{"compound": "RbErTe2", "space_group": "R-3m", "system": "keeping the KErTe2 lattice", "method": "PBEsol+SOC", "total magnetic moment per atom [μ_B/atom]": 0.66}